DFT results

intermetallic Pd2Ni3 (I4/mmm, tetragonal), (110) surface plane, film 3.8 angstroms in thickness; PBE; total magnetic moment per atom 0.6 Bohr magnetons per atom